Experiment gives CuI (F-43m) an electron affinity of 3 eV. A two-dimensional crystal of copper iodide (#156) (2 layers thick) was studied in HSE06, where its electron affinity χ equals 2.49 eV.
Within r2SCAN+D3(BJ)-ATM, the (100) surface plane of KNa₂AsO₄ (#121) (film thickness 5.7 Å) is found to have an electron affinity χ of 2.19 eV.
Within r²SCAN, the (001) surface plane of scheelite strontium tungstate (film thickness 11.8 Å) is found to have an electron affinity χ of 2.75 eV.
The (112̄0) surface plane of RbLaS₂ (#166) (film thickness 8.5 Å) was studied in rVV10, where its electron affinity χ equals 1.99 eV.